Simulation summary

- Pt$_3$In$_8$Ga in Pm-3m, Ga$_{Pt}$[0] center, relative to the pure elements, supercell of 24 atoms: PET-MAD-S 1.6 (machine-learned potential) energy of formation 1.7 eV